Within DFT (r2SCAN), Zn substituting for Co in LaCoNi (P-6m2) (1 in 8) is found to have a density of states within about 0.4 eV of the Fermi level of 0.843 states/eV per atom, a spin polarisation near the Fermi level of -37.68 %, a net spin moment of the cell of 11.12 μB and a largest spin moment on one atom of 1.797 μB.
Within hybrid DFT (HSE06), a neutral vacant Ti site (Va$_{Ti}$) (site 4 of 4) in monoclinic Ti$_7$CN$_6$ (No. 12) (42-atom cell, μ$_i$ = μ$_i$(pure element)) (remark: doubtful: it includes the strain energy of another functional's geometry) is found to have a formation energy of 2.95 eV.